First-principles data

With r2SCAN, we obtain for MnNaAs (space group No. 129) a bulk over shear modulus of 1.43, a longitudinal sound speed of 4.35 km/s, a transverse sound speed of 2.62 km/s, a mean sound speed of 2.90 km/s, a Debye temperature of 315 K and a minimum lattice thermal conductivity of 0.71 W/(m K).
With r2SCAN, we obtain for SnZr5 (space group No. 65) a nearest neighbours (Zr–Sn) of 3.09 Å and a nearest neighbours (Zr–Zr) of 3.09 Å.
With r2SCAN, we obtain for InAg14Cu (space group No. 38) a field gradient Vzz (Cu) of 0.92 ×10²¹ V/m², a field gradient's asymmetry (Cu) of 0.84, a quadrupole coupling size (Cu) of 4.92 MHz, a highest NQR line (Cu) of 2.73 MHz, a field gradient Vzz (In) of 1.29 ×10²¹ V/m² and a field gradient's asymmetry (In) of 0.52.
With r2SCAN, we obtain for K2AgS8O26 (space group P-1) a mean Bader charge (K) of 0.93 e, a mean Bader charge (Ag) of 1.15 e, a mean Bader charge (S) of 3.90 e and a mean Bader charge (O) of -1.32 e.
Calculations on SnGaBrCl4 (space group No. 12) with r2SCAN+rVV10 yield a density of 2.99 g/cm³.
With r2SCAN+rVV10, we obtain for SrLa4P5 (space group Immm) a states at the Fermi level of 0.67 per eV per atom.
Calculations on SnAlAu2 (space group No. 11) with r2SCAN yield a permittivity at 633 nm (ε1) of -21 and a permittivity at 633 nm (ε2) of 26.
Calculations on Sc3ZrPd2 (space group P4/mmm) with r2SCAN yield a volume of 19.8 Å³ per atom.
With r2SCAN, we obtain for In2Zn2Sr (space group No. 139) an absorption of a small sphere in water (400 to 700 nm) of 14 μm²/μm³ and an absorption of a small sphere in water (700 to 1350 nm) of 6.9 μm²/μm³.
With r2SCAN, we obtain for Cu6Mg5Sc (space group No. 65) a formation energy of -0.09 eV per atom.
Calculations on Mg23Pr6C (space group No. 225) with r2SCAN yield a shear modulus of 25.6 GPa, a Young's modulus of 63.9 GPa, a Poisson ratio of 0.25, a density of 3.13 g/cm³, a hydrostatic bulk modulus of 42.1 GPa and a universal anisotropy index of 0.85.
With r2SCAN, we obtain for PuGe3 (space group Pm-3m) an interband ε2 (0.5 eV) of 68, an interband ε2 (0.75 eV) of 57, an interband ε2 (1 eV) of 68, an interband ε2 (1.25 eV) of 60, an interband ε2 (1.5 eV) of 52 and an interband ε2 (2 eV) of 39.